DFT results

- CaAs₂N₄ in Cc: PET-OMat-S (machine-learned potential) G_H 38.97 GPa, polycrystalline Young's modulus (Hill) 97.76 GPa, highest Gamma-point phonon wavenumber of the calculated cell 940.8 cm-1, Poisson's ratio (Hill) 0.255, polycrystalline P-wave velocity 5.400 km/s, aggregate shear-wave velocity V_S 3.099 km/s
- Cd₂Zn₅S₅Te₂ in R3m: DFT (PBEsol) G_H 24.17 GPa, polycrystalline Young's modulus (Hill) 64.18 GPa, elastic modulus C11 94.39 GPa, elastic modulus C12 47.26 GPa, elastic modulus C13 40.45 GPa, elastic modulus C33 114.2 GPa
- magnesium cadmium zinc selenide (MgCd₂ZnSe₄) in Pm: PET-MAD-S 1.6 (machine-learned potential) G_H 18.41 GPa, polycrystalline Young's modulus (Hill) 49.25 GPa, Poisson's ratio (Hill) 0.338, polycrystalline P-wave velocity 3.907 km/s, aggregate shear-wave velocity V_S 1.935 km/s, elastic-constant Debye temperature T_D 216.6 K
- Zn₅S₂SeTe₂ in Cm: DFT (PBEsol) G_H 28.57 GPa, polycrystalline Young's modulus (Hill) 74.31 GPa, Poisson's ratio (Hill) 0.300, polycrystalline P-wave velocity 4.377 km/s, aggregate shear-wave velocity V_S 2.338 km/s
- PbGe₅Si₂ in Pmm2: HSE06 hybrid DFT G_H 50.20 GPa, polycrystalline Young's modulus (Hill) 121.0 GPa, Poisson's ratio (Hill) 0.205, polycrystalline P-wave velocity 4.997 km/s, aggregate shear-wave velocity V_S 3.042 km/s, elastic-constant Debye temperature T_D 347.0 K
- Ca2Tl3Al in Cm: MACE-MPA-0 (machine-learned potential) G_H 13.48 GPa, polycrystalline Young's modulus (Hill) 35.65 GPa, Poisson's ratio (Hill) 0.323, polycrystalline P-wave velocity 2.677 km/s, aggregate shear-wave velocity V_S 1.370 km/s, elastic-constant Debye temperature T_D 150.9 K
- MoCoAl2 in P4/mmm: SevenNet-l3i5 (machine-learned potential) (remark: not the ground state; doubtful: it relaxed to a cell whose proportions differ from the given one's by over 8%) G_H 49.35 GPa, polycrystalline Young's modulus (Hill) 134.6 GPa, elastic modulus C11 248.2 GPa, elastic modulus C12 100.8 GPa, elastic modulus C13 157.2 GPa, elastic modulus C33 167.2 GPa
- tungsten arsenide (WAs₂) in P6₃/mmc: AM05 G_H 52.26 GPa, polycrystalline Young's modulus (Hill) 136.8 GPa, elastic modulus C11 153.2 GPa, elastic modulus C12 77.26 GPa, elastic modulus C13 92.27 GPa, elastic modulus C33 301.5 GPa
- BaYNO in P4/mmm: DFT (PBEsol) G_H 65.05 GPa, polycrystalline Young's modulus (Hill) 162.8 GPa, elastic modulus C11 226.8 GPa, elastic modulus C12 89.48 GPa, elastic modulus C13 56.49 GPa, elastic modulus C33 152.3 GPa
- scandium gallium aluminum nitride (ScGa₂AlN₄) in Pmm2: SevenNet-0 (machine-learned potential) G_H 72.16 GPa, polycrystalline Young's modulus (Hill) 189.2 GPa, Poisson's ratio (Hill) 0.311, polycrystalline P-wave velocity 7.572 km/s, aggregate shear-wave velocity V_S 3.968 km/s, elastic-constant Debye temperature T_D 575.4 K
- intermetallic Fe₂CoMn₃ in P2/m: PET-OMat-S (machine-learned potential) (remark: not the ground state) G_H 99.09 GPa, polycrystalline Young's modulus (Hill) 231.5 GPa, Poisson's ratio (Hill) 0.168, polycrystalline P-wave velocity 5.403 km/s, aggregate shear-wave velocity V_S 3.413 km/s, elastic-constant Debye temperature T_D 504.1 K
- Mo₄AsP₇ in P3m1: PET-OMAD-S (machine-learned potential) G_H 64.61 GPa, polycrystalline Young's modulus (Hill) 167.9 GPa, highest Gamma-point phonon wavenumber of the calculated cell 518.9 cm-1, energy of mixing ΔE_mix (reference states: MoAs₂ and MoP₂, both in space group P6̄m2) 2.729 meV/atom, Poisson's ratio (Hill) 0.299, polycrystalline P-wave velocity 6.252 km/s